DFT results

Within DFT-r2SCAN, a neutral Se vacancy defect (site 1 of 3) in orthorhombic Hg$_3$Se$_2$Te (Pmm2) (24-atom cell, μ$_i$ = μ$_i$(pure element)) is found to have a defect formation energy of 1.8 eV. A neutral Ru-on-Cr antisite in CrRu2Co (P4/mmm) (32-atom cell, from the pure elements) was studied in DFT-PBEsol, where its defect formation energy equals 0.5 eV. A neutral Rb vacancy defect in monoclinic RbTlS (C2/m) (36-atom cell, μ$_i$ = μ$_i$(pure element)) was studied in r²SCAN+D3(BJ), where its defect formation energy equals 2.7 eV. Within DFT-PBEsol, a neutral Cd-on-Zn antisite in MgCd2Zn2O5 (Cm) (30-atom cell, from the pure elements) is found to have a defect formation energy of 1.1 eV.